Simulation summary

Formula  Symmetry  System  Theory  Remark  Ionization potential [eV]
rock-salt NaF  -  (001)-oriented surface, 7.0 Å thin film  GGA-PBE  -  6.8
monoclinic ordered WS1.5Se0.5  Cm, no. 8  nanosheet, 3-layer stack  LDA  doubtful  4.7
rhombohedral NbTaLi2O6  R-3, no. 148  (11-20)-oriented surface, 7.8 Å thin film  GGA-PBE  -  6.9
orthorhombic PdSeS  Pca21, no. 29  (100)-oriented surface, 5.8 Å thin film  GGA-PBEsol  -  5.4